F incorporated on the O sublattice complexed with Al incorporated on the Hf sublattice in m-HfO2 was studied in hybrid DFT (HSE06) (remark: the host may rearrange around Al_Hf–F_O(+2); shallow levels aren't counted), where its most positive stable net charge equals 2 e.
A N interstitial complexed with Zr incorporated on the Al sublattice in w-AlN was studied in hybrid DFT (HSE06) (remark: shallow levels aren't counted), where its most positive stable net charge equals 2 e and its lowest stable net charge equals -2 e.
H in an interstitial position complexed with a vacant La site in hexagonal La2O3 (space group No. 164) was studied in hybrid DFT (HSE06) (remark: the host may rearrange around v_La–H_i(+1); shallow levels aren't counted), where its most positive stable net charge equals 1 e.
A vacant O site complexed with W incorporated on the Hf sublattice in Hf1 O4 Zr1 (space group No. 7) (modeled as an ordered alloy) was studied in hybrid DFT (HSE06) (remark: shallow levels aren't counted), where its most positive stable net charge equals 4 e.